Computed values

At the r2SCAN on r2SCAN+rVV10 geometries level, intact adsorbed TaCl5 on low-cristobalite SiO₂(101) with surface fluorine at an areal density of 4.9 nm⁻² (surface coverage 0.61 nm⁻²) shows a ΔVL on adsorption with respect to the adsorbate-free substrate of -0.04 eV.
At the r2SCAN on r2SCAN+rVV10 geometries level, intact adsorbed SiH3(NEt2) on monoclinic HfO₂(1̄11) hydroxylated to 2.3 bridged and 2.3 terminal OH groups/nm² (surface coverage 0.76 nm⁻²) shows a ΔVL on adsorption with respect to the adsorbate-free substrate of -0.25 eV.